Calculated properties

IrAsTe [P2$_1$/c, #14], (001) facet, 6.2 Å thick; TM (remark: doubtful: it includes the strain energy of another functional's geometry); surface energy 1.0 J m-2
Ti$_3$FeAl$_3$Si$_2$ [P31m, #157], neutral Fe on the Ti site, 27-atom simulation cell; r²SCAN; near-E$_F$ spin polarization -14.55 %; largest on-site spin moment 2.747 μB
Ti3InAl2 [P4/mmm], (101) surface, 8.4 Å film; r²SCAN; average nearest-neighbor distance 2.728 Å; separation of the film's two opposite outermost atomic planes 7.133 Å; separation of the closest pair of atoms 2.640 Å
K2CuNbS4 [Fddd], (100) surface, 5.5 Å film; PBEsol; IP 4.0 eV
Rb$_6$Tl$_3$As$_2$P [C2, #5]; r²SCAN; bulk modulus K 16 GPa
wurtzite AlN [P63mc]; HSE06; calculated maximum gap around the Fermi energy 5.615 eV; calculated energy separation between the highest filled and lowest empty states 5.615 eV [measured: band gap = 6.28 eV]
Cs$_3$MnI$_5$ [I4/mcm, #140], neutral I vacancy (next to 6 Cs), 36-atom cell, chemical potentials of the pure elements; optPBE-vdW (remark: doubtful: it includes the strain energy of another functional's geometry); formation energy 3.0 eV
Ta5Pd2 [I4/mmm], Sn substituting for Ta (next to 5 Pd and 9 Ta), 1 in 25; r2SCAN+SOC; density of states within about 0.4 eV of the Fermi energy 0.828 states/eV per atom
MgI$_2$ [P3m1, #156]; r2SCAN+D3(BJ)+SOC; calculated lowest direct bandgap 4.212 eV
ordered Zn$_{0.5}$Cd$_{0.5}$SnO$_3$ [R32, #155]; DD-r2SCANH; calculated band-gap energy 3.4 eV
Ti$_5$In [Cmmm, #65]; PBEsol; bulk modulus K 116 GPa
HfNbNiGe$_2$ [C2/m, #12], W-on-Hf substitution, on 1 of 6 sublattice sites; PBEsol (remark: doubtful: the average over energy may be far from the value at the Fermi level itself, and can even change the other way); density of states within about 0.4 eV of the Fermi energy 0.490 states/eV per atom